DFT results

cubic C (carbon) in Fd-3m, cubic, As_C-H_i complex, M_tot = 1 μ_B at q = +1, M_tot = 0 μ_B at q = 0, metastable state at q = 0; r²SCAN (remark: the pair isn't bound at some charges; such energies were too low in their lab check); vertical transition energy for radiative electron capture, initial charge state +1: 1.89 eV; vertical photoionisation energy for electron release from charge state 0: 2.31 eV; vertical photoluminescence energy for hole capture at charge 0: 2.05 eV; vertical excitation energy from the VBM to the defect level, initial charge state +1: 2.47 eV